AuClCs2Hg [No. 129] by r2SCAN+rVV10 → electric field gradient V_zz at Au -4.15 ×10²¹ V/m², quadrupole asymmetry parameter for gold 0.00, magnitude of the Au quadrupole coupling constant 54.9 MHz, highest Au NQR frequency 27.4 MHz, electric field gradient V_zz at Hg 0.89 ×10²¹ V/m², quadrupole asymmetry parameter for mercury 0.00
La3OsO7 [Cmcm] by r2SCAN → electric field gradient V_zz at Os 18.6 ×10²¹ V/m², quadrupole asymmetry parameter for osmium 0.12, magnitude of the Os quadrupole coupling constant 386 MHz, highest Os NQR frequency 193 MHz
Al2GaIr2NiZr3 [No. 38] by r2SCAN → electric field gradient V_zz at Ir 43.0 ×10²¹ V/m², quadrupole asymmetry parameter for iridium 0.15
In3IrSc4 [No. 123] by r2SCAN → electric field gradient V_zz at Ir 6.22 ×10²¹ V/m², quadrupole asymmetry parameter for iridium 0.00, magnitude of the Ir quadrupole coupling constant 123 MHz, highest Ir NQR frequency 61.4 MHz
Ba2Zn [Cmc21] by r2SCAN → electric field gradient V_zz at Zn -2.38 ×10²¹ V/m², quadrupole asymmetry parameter for zinc 0.88, magnitude of the Zn quadrupole coupling constant 7.01 MHz, highest Zn NQR frequency 1.89 MHz
AuF6Ge [No. 2] by r2SCAN+rVV10 → electric field gradient V_zz at Au -27.9 ×10²¹ V/m², quadrupole asymmetry parameter for gold 0.20, magnitude of the Au quadrupole coupling constant 369 MHz, highest Au NQR frequency 186 MHz
AuBa3Bi3 [No. 44] by r2SCAN+rVV10 → electric field gradient V_zz at Au 36.7 ×10²¹ V/m², quadrupole asymmetry parameter for gold 0.20, magnitude of the Au quadrupole coupling constant 485 MHz, highest Au NQR frequency 244 MHz
Gd3Ir [No. 62] by r2SCAN → electric field gradient V_zz at Ir 23.9 ×10²¹ V/m², quadrupole asymmetry parameter for iridium 0.54, magnitude of the Ir quadrupole coupling constant 471 MHz, highest Ir NQR frequency 247 MHz